According to optB88-vdW//r2SCAN+rVV10, the reaction Ru(PhEt)(Et-chd) → Ru(PhEt)* + Et-chd* (Ru(PhEt)(Et-chd) = (1-ethyl-1,4-cyclohexadiene)(ethylbenzene)ruthenium) at a full inhibitor layer of pyridine (bound by pyridine → C5H4N* + ½ H2; 4.7 per nm²) on bare Cu(111) slab (1.48 nm² cell) (remark: not checked against measurements; a surface atom is drawn up, over an unknown barrier; from a constrained structure, not a true saddle; its electronic state is in doubt) has an ETS relative to the separated reactants of 2.84 eV, an ETS − EIS, with the adsorbed state as initial state (IS) of 3.74 eV and a change in transition-state energy due to the inhibitor (inhibited − uninhibited, most favorable site on each) of 3.02 eV. According to optB88-vdW//r2SCAN+rVV10, the reaction [C6H6N]* + MoO2Cl2 → Cl* + [C6H6N]MoO2Cl at a full inhibitor layer of aniline (bound by aniline + NH2* → C6H6N* + NH3; 3.8 per nm²), less one molecule per cell, on aminated m-HfO2(001) slab carrying bridge-bonded NH2 (3.8 nm⁻²) and bridge-bonded OH (3.8 nm⁻²) (1.06 nm² cell) (remark: not checked against measurements; the slab has a lower form) has a reaction energy including product desorption, relative to the separated reactants of 0.52 eV.